Crystal & Symmetry & System & Theory & Remark & Result \\
\hline
TiN & Fm-3m, no. 225 & freestanding 0.37 nm (111) film, 3-atomic-layer slab with two Ti-terminated surfaces & RPBE on rescaled r²SCAN geometries & not checked against measurements & excess energy over the bulk crystal (0 K, surplus atoms referred to Ti metal) 0.532 eV/atom; excess energy per nominal surface area (0 K, surplus atoms referred to Ti metal) 1.62 J/m² \\
low-density amorphous InGaZnO4 (5.24 g/cm³) & - & O vacancy holding one H (charge 0; with one electron trapped on metals) & HSE06 on r²SCAN geometries & not checked against measurements; a learned potential made the glass; such forms are almost never the stable ones; some sites may ionize in a larger cell; some sites aren't minima in HSE06 & standard deviation of the whole ESR pattern from In, Ga and H hyperfine splittings (mean over 14 sites) 348.1 mT; standard deviation of the whole ESR pattern from In, Ga and H hyperfine splittings (lowest of 14 sites) 50.1 mT; standard deviation of the whole ESR pattern from In, Ga and H hyperfine splittings (highest of 14 sites) 741.8 mT; scatter (1σ) of the standard deviation of the whole ESR pattern from In, Ga and H hyperfine splittings (over 14 sites) 255.1 mT \\